rhombohedral In₃ZnAsSe₄ (space group R3m) / r2SCAN / electronic permittivity 6.80
monoclinic Te₅S (space group C2), temperature: 300, bands: hse06, carriers: holes, doping: 19 / strained cells' stresses (r2SCAN+rVV10) / longitudinal modulus, as AMSET was given it 40 GPa
Pb4La4Ti7O24 (space group P3) / r2SCANh (remark: without LO-TO splitting) / top optical phonon 811 cm⁻¹
hexagonal ReMoN (space group P6₃mc) / PBEsol / theoretical band gap 0.00 eV
CdZn3Sb8 (space group P21), temperature: 600, bands: hse06, carriers: electrons, doping: 19 / strained cells' stresses (r2SCAN+rVV10) / longitudinal modulus, as AMSET was given it 74 GPa
rhombohedral RuB₂ (space group R3̄m) / vdW-DF3-opt2 / density 7.63 g/cm³ / energy above competing phases 77 meV/atom / states at Fermi level 0.53 per eV per atom [measured: RuB2 (Pmmn): density = 7.567 g/cm³ (X-ray)]
Sc2GaS4 (space group R-3m) / a learned potential, quasi-harmonic to first order, on a structure that the potential relaxed and DFT didn't / mean linear thermal expansion at 300 K by a learned potential 9.2 10⁻⁶/K / mean linear thermal expansion from 300 to 1000 K by a learned potential 10.1 10⁻⁶/K / mean Grüneisen parameter at 300 K by a learned potential 0.72 / thermal pressure coefficient at 300 K by a learned potential 1.10 MPa/K / thermal expansion along a at 300 K by a learned potential 11.1 10⁻⁶/K / thermal expansion along b at 300 K by a learned potential 11.1 10⁻⁶/K
orthorhombic ordered Ga₀.₂Al₀.₈P (space group Cmc2₁), temperature: 300, grain: 20 / HSE06 / lattice thermal conductivity in its best direction at 300 K by the Boltzmann equation in HSE06 45.37 W/(m K) / mean lattice thermal conductivity with one isotope of each element at 300 K by the Boltzmann equation in HSE06 40.51 W/(m K) / share of the heat-carrying phonons' scattering that is by four-phonon collisions at 300 K by the Boltzmann equation in HSE06 5.9 % / free path beyond which half of the heat is carried at 300 K by the Boltzmann equation in HSE06 491.4 nm / lattice thermal conductivity along a at 300 K by the Boltzmann equation in HSE06 33.61 W/(m K) / lattice thermal conductivity along b at 300 K by the Boltzmann equation in HSE06 40.92 W/(m K)
monoclinic WO₂ (space group P2₁/c) / r2SCAN+U with the gap of HSE06, with independent particles / film's extinction coefficient k at 365 nm 0.69 / film's refractive index n at 365 nm 2.80
hexagonal AuCu₄Ca(112̄2) surface (space group P6̄m2) / r2SCAN / surface energy 1.29 J/m²
orthorhombic Ga₂Y₃Ge₂ (space group Immm) / r2SCAN / net moment 0.00 μB per atom
tetragonal ordered Ga₀.₂Al₀.₈As (space group I4̄) / r2SCAN+rVV10 / bulk modulus 77 GPa
L12 AgAu3 (space group Pm-3m) / G0W0@r2SCAN / lifetime of electrons at 2 eV by G0W0 16.4 fs / inelastic mean free path of electrons at 2 eV by G0W0 25.2 nm / inelastic mean free path of electrons at 5 eV by G0W0 4.6 nm / lifetime of holes at 2 eV by G0W0 29.3 fs / inelastic mean free path of holes at 2 eV by G0W0 12.3 nm
LaFe3IrSb12 (space group R-3), (11-20) surface, no spin / r2SCAN (remark: may be polar) / surface energy 1.07 J/m²
trigonal Hf₂ZnS₄ (space group P3̄m1) / r2SCAN / ratio of the second-greatest to the greatest of the three principal plasma energies 1 / share of sunlight that a flat surface absorbs 61 % / transmittance of daylight through a film 10 nm thick 80 % / plasmonic quality −ε1/ε2 at 633 nm 0.00 / reflectance at 633 nm 16 % / contrast of the reflectance between polarisations at 633 nm 6 points
CuB3SeS3 (space group C2/m), temperature: 300 / HSE06 / lattice thermal conductivity in its best direction at 300 K by the Boltzmann equation in HSE06 8.16 W/(m K) / mean lattice thermal conductivity with one isotope of each element at 300 K by the Boltzmann equation in HSE06 5.06 W/(m K) / share of the heat-carrying phonons' scattering that is by four-phonon collisions at 300 K by the Boltzmann equation in HSE06 12.7 % / free path beyond which half of the heat is carried at 300 K by the Boltzmann equation in HSE06 22.7 nm / lattice thermal conductivity along a at 300 K by the Boltzmann equation in HSE06 2.79 W/(m K) / lattice thermal conductivity along b at 300 K by the Boltzmann equation in HSE06 8.16 W/(m K)